## NaTlCdSe2 [C2/m], on the lattice of NaTlCdTe2
PBEsol results
average nearest-neighbor distance: 2.848 angstrom
mean first-shell distance ⟨R⟩ for the Se site: 3.110 angstrom

## ordered Sn$_{0.125}$Si$_{0.875}$ [I$\bar{4}$2m, tetragonal], at 1 GPa
PBE0 results
calculated energy gap: 1.60 eV

## ScInO2 [P63/mmc]
PBEsol results
frequency of the lowest Γ-point optical mode (negative values denote imaginary frequencies): -60.22 cm-1

## AuLa$_{2}$Si$_{3}$ [P$\bar{6}$m2, hexagonal]
optB88-vdW results
D(E) averaged from about 0.2 eV below to about 0.2 eV above E$_{F}$: 0.614 states/eV per atom

## CrNiP [P$\bar{6}$2m, hexagonal]
PBEsol results
D(E) averaged from about 0.4 eV below to about 0.4 eV above E$_{F}$: 0.900 states/eV per atom
spin polarisation in the vicinity of the Fermi level: -4.38 %
highest phonon frequency at q = 0 for the cell used in the calculation: 436.9 cm-1
highest spin magnetic moment among all atomic sites: 0.998 μB

## Al$_{2}$OTi$_{6}$ [Fm$\bar{3}$m, cubic]
r2SCAN results
mean atomic volume: 15.0 Å³ per atom

## FSSr [C2/m, monoclinic]
HSE06 results
mass per unit volume: 3.860 g cm⁻³
average nearest-neighbor distance: 2.354 angstrom
unit-cell edge length a: 5.751 angstrom
unit cell dimension b: 5.784 angstrom
unit-cell edge length c: 7.406 angstrom
interaxial angle β in the conventional cell: 104.4 deg

## Nb$_{2}$PtS$_{4}$Se$_{2}$ [P3m1, trigonal]
rVV10 results
ΔH$_{f}$: -0.81 eV atom⁻¹

## tetragonal yttrium oxide fluoride
PBEsol results
remark: without LO-TO splitting
highest optical phonon frequency at Γ: 541 cm-1

## Mo$_{3}$NbTa$_{2}$ [Amm2, orthorhombic]
PET-OMAD-S (machine-learned potential) results
arithmetic mean of the Voigt and Reuss shear moduli: 61.61 GPa
VRH Young's modulus: 168.4 GPa
Poisson's ratio from the Hill-averaged bulk and shear moduli: 0.367
polycrystalline longitudinal sound velocity: 4.828 km s⁻¹
aggregate shear-wave velocity V$_{S}$: 2.214 km s⁻¹
Debye temperature (elastic): 292.6 K

## SeTe$_{2}$Zn$_{3}$ [Cc, monoclinic]
SevenNet-0+D3(BJ) (machine-learned potential) results
bulk modulus B$_{0}$: 54 GPa

## Mn4Ru2Al3Ga3 [I4/mmm]
r2SCAN+rVV10 results
mean atomic volume: 13.5 Å³ per atom